At the r2SCAN+rVV10 with HSE06 band edges level, a film of P-3m1 MgO2H2(0001) on Fd-3m Si(100) shows a valence offset (film less substrate) of -1.01 eV and a conduction offset (film less substrate) of 4.41 eV.
At the r2SCAN+rVV10 with HSE06 band edges level, P63mc CdS(10-10) on C2/m AlNbO4(001) shows a valence offset (film less substrate) of 2.30 eV and a conduction offset (film less substrate) of -0.628 eV.
According to r2SCAN+rVV10 with HSE06 band edges, a film of Fm-3m NaBr(100) on Cmcm SnSe(010) has a valence offset (film less substrate) of -2.72 eV and a conduction offset (film less substrate) of 2.12 eV.
At the r2SCAN+rVV10 with HSE06 band edges level, a film of P42/nmc HfO2(001) on P4mm BaTiO3(100) shows a valence offset (film less substrate) of -0.940 eV and a conduction offset (film less substrate) of 2.08 eV.